Computed values

an isolated pair of neutral Rb and Ba atoms, lowest electronic state found / scalar-relativistic r2SCAN / highest occupied molecular orbital energy at a separation of 0.8 Å: -2.68 eV / highest occupied molecular orbital energy at a separation of 0.9 Å: -2.58 eV / highest occupied molecular orbital energy at a separation of 1 Å: -2.57 eV / highest occupied molecular orbital energy at a separation of 1.1 Å: -2.69 eV / highest occupied molecular orbital energy at a separation of 1.2 Å: -2.49 eV / highest occupied molecular orbital energy at a separation of 1.3 Å: -2.59 eV